Crystal; Symmetry; Case; Functional; Remark; Direction-averaged hole mass mh (harmonic mean) [m_e]
Ba2AcLaO4I2; Cm, monoclinic; -; PBEsol; doubtful; 2.303
Ag2HfWO6; Fm-3m; -; PBEsol; -; 1.785
CuAl2AsSe2; I-4m2, tetragonal; -; MS-B86bl; -; 0.423
ZnInGaSe3Te; P1, triclinic; uniaxial strain ε = -2.4% along [100]; PBEsol+D3(BJ); -; 0.262
HgZn6Se7; R3m, rhombohedral; -; TASK; -; 0.455
BaYBS4; C2/m; -; r2SCAN; -; 0.852
BSiAsN4; R3; -; N12; -; 1.361
LaZrSbO6; P312; -; PBEsol+SOC; doubtful; 2.032